Simulation summary

PBEsol+D3(BJ) gives tetragonal Al2 Cu1 (I4/mmm) a computed E_gap of 0.00 eV. When Al2 Cu1 (Al2 Cu1 type, I4/mcm) is measured, the band gap is 0 eV (a metal, no gap). hybrid DFT (HSE06) predicts that trigonal C1 N1 Nb2 Ti2 (P3m1) has a computed E_gap of 0.00 eV. DFT (PBEsol) gives monoclinic Ge4 Pt3 Zr1 (Pm) (lattice fixed to that of ZrNi3Ge4) a computed E_gap of 0.00 eV. hybrid DFT (HSE06) gives tetragonal C8 Co1 Ru3 Sc4 (I-42m) (at a pressure of 1.5 GPa) a computed E_gap of 0.00 eV. optB88-vdW gives ZnSiCl6 (R-3) a computed E_gap of 2.33 eV. GW (G0W0 from HSE06) predicts that rhombohedral Ba2BiSbO6 (+0.5% equibiaxial strain in (0001)) has a computed E_gap of 3.36 eV. N12-SX predicts that monoclinic F1 H11 La4 (Cm) has a computed E_gap of 1.84 eV. MS2 gives AlB2-type TaB2 (P6/mmm) a computed E_gap of 0.00 eV. Experimentally, it has a band gap of 0 eV (metallic, no gap).